[PET-OMat-S (machine-learned potential)] TlCl (Cmcm), +0.5% biaxial strain in the (100) plane: strain energy = 0.109 meV per atom, ⟨σ_∥⟩ (tension positive) = 0.099 GPa
[rigid-ion Morse (force field)] Mg3Zn2O5 (C2/m), -1.5% uniaxial strain along [001]: strain energy = 1.805 meV per atom, tension-positive uniaxial stress = -4.101 GPa
[MACE-MPA-0 (machine-learned potential)] C4Ge3Si7 (Imm2), +1.5% biaxial strain in the (001) plane: strain energy = 2.738 meV per atom, ⟨σ_∥⟩ (tension positive) = 2.032 GPa
[rVV10] MoTe4W (Pmma), +1% uniaxial strain along [001], other dimensions held: strain energy = 0.952 meV per atom, tension-positive uniaxial stress = 1.128 GPa
[PET-OMat-S (machine-learned potential)] Ag2AuIn (P3m1), +2.4% biaxial strain in the (11-20) plane: strain energy = 3.491 meV per atom, ⟨σ_∥⟩ (tension positive) = 1.195 GPa
[GGA-PBEsol] AlGaPSb (P3m1), +3.38% shear strain between [1-100] and [0001]: strain energy = 2.379 meV per atom, shearing stress = 0.915 GPa
[PBE+D3] MgZnSe2 (P63mc), +3.6% biaxial strain in the (0001) plane: strain energy = 18.55 meV per atom, ⟨σ_∥⟩ (tension positive) = 3.242 GPa
[MACE-MPA-0 (machine-learned potential)] Br5ClRb6 (C2/m), +0.5% biaxial strain in the (100) plane: strain energy = 0.183 meV per atom, ⟨σ_∥⟩ (tension positive) = 0.162 GPa
[WC] AlC2CuO6 (R-3), +1.5% biaxial strain in the (0001) plane, other dimensions held: strain energy = 4.515 meV per atom, ⟨σ_∥⟩ (tension positive) = 5.144 GPa
[SevenNet-l3i5 (machine-learned potential)] Nb2O5 (Pmmn), +1.2% biaxial strain in the (001) plane: strain energy = 4.944 meV per atom, ⟨σ_∥⟩ (tension positive) = 4.463 GPa
[MACE-MPA-0 (machine-learned potential)] F3La2Lu2N3 (Pm), +2% biaxial strain in the (001) plane, other dimensions held: strain energy = 6.666 meV per atom, ⟨σ_∥⟩ (tension positive) = 3.103 GPa
[CHGNet 0.3.0+D3(BJ) (machine-learned potential)] NaLi3Ta2Nb2O12 (Cm), +3% biaxial strain in the (001) plane, other dimensions held: strain energy = 11.43 meV per atom, ⟨σ_∥⟩ (tension positive) = 3.731 GPa
[GGA-PBE] SnSe2, sheet, +1.2% biaxial strain in its plane: strain energy = 2.716 meV per atom, mean in-plane stress (σ_xx + σ_yy)/2 (negative in compression) = 0.830 N/m
[SevenNet-0 (machine-learned potential)] BiLi2NbO6 (R3), -0.8% uniaxial strain along [1-100]: strain energy = 0.228 meV per atom, tension-positive uniaxial stress = -0.727 GPa
[PET-MAD-S 1.6 (machine-learned potential)] LaYAl2O6 (R32), -1% biaxial strain in the (0001) plane: strain energy = 3.136 meV per atom, ⟨σ_∥⟩ (tension positive) = -4.824 GPa
[SevenNet-0+D3(BJ) (machine-learned potential)] γ-GaSe, -1% biaxial strain in the (0001) plane: strain energy = 1.536 meV per atom, ⟨σ_∥⟩ (tension positive) = -0.999 GPa
[EAM (force field)] L1₀-ordered AgAu, -1% uniaxial strain along [100]: strain energy = 0.635 meV per atom, tension-positive uniaxial stress = -1.241 GPa
[MACE-MPA-0 (machine-learned potential)] Pu2C3-type C3La2, -1% uniaxial strain along [111]: strain energy = 0.550 meV per atom, tension-positive uniaxial stress = -1.040 GPa
[PET-OMat-S (machine-learned potential)] trigonal kalsilite (AlKO4Si), -3% biaxial strain in the (0001) plane: strain energy = 10.73 meV per atom, ⟨σ_∥⟩ (tension positive) = -4.028 GPa
[rigid-ion Morse (force field)] cubic perovskite BaO3Zr, +2.4% uniaxial strain along [111], other dimensions held: strain energy = 7.435 meV per atom, tension-positive uniaxial stress = 6.592 GPa
[SevenNet-l3i5 (machine-learned potential)] Cr3Mo (Cmmm), +3% uniaxial strain along [010], other dimensions held: strain energy = 11.12 meV per atom, tension-positive uniaxial stress = 9.053 GPa
[r²SCAN+D3(BJ)] NbS4Te4W3 (P3m1), -1.2% biaxial strain in the (0001) plane: strain energy = 4.489 meV per atom, ⟨σ_∥⟩ (tension positive) = -2.631 GPa
[GGA-PBE] Sn2Si3Ge5 (R3m), -1.5% uniaxial strain along [0001]: strain energy = 2.175 meV per atom, tension-positive uniaxial stress = -1.784 GPa
[DFT-LDA] CaNa2O4Sn (C2/m), -1.6% biaxial strain in the (010) plane (remark: doubtful: it includes the strain energy of another functional's geometry): strain energy = -3.418 meV per atom
[vdW-DF-cx] B20 RuSi, +1.5% uniaxial strain along [111]: strain energy = 3.121 meV per atom, tension-positive uniaxial stress = 5.053 GPa
[GGA-PBEsol] InO3Sc (P3m1), -1.2% biaxial strain in the (11-20) plane: strain energy = 2.262 meV per atom, ⟨σ_∥⟩ (tension positive) = -2.444 GPa
[PET-MAD-S 1.6+D3(BJ) (machine-learned potential)] AsGaInP (Pm), +2.4% biaxial strain in the (100) plane, other dimensions held: strain energy = 11.90 meV per atom, ⟨σ_∥⟩ (tension positive) = 3.191 GPa
[PBE+D3(BJ)] wurtzite InN (P63mc), -0.75% biaxial strain in the (0001) plane: strain energy = 1.228 meV per atom, ⟨σ_∥⟩ (tension positive) = -1.681 GPa
[r2SCAN meta-GGA] Bi2InO6Sc (R3), +6.75% shear strain between [0001] and [11-20]: strain energy = 7.659 meV per atom, shearing stress = 2.587 GPa
[GGA-PBEsol] O6ThTi2 (C2/c), +1% uniaxial strain along [010]: strain energy = 0.654 meV per atom, tension-positive uniaxial stress = 1.712 GPa
[SevenNet-l3i5 (machine-learned potential)] MnFePtNi (Pmmm), +2.4% biaxial strain in the (010) plane, other dimensions held: strain energy = 16.58 meV per atom, ⟨σ_∥⟩ (tension positive) = 7.928 GPa
[GGA-PBE] CdHgMg2Se4 (Pmm2), +1.5% shear strain between [010] and [100]: strain energy = 0.185 meV per atom, shearing stress = 0.136 GPa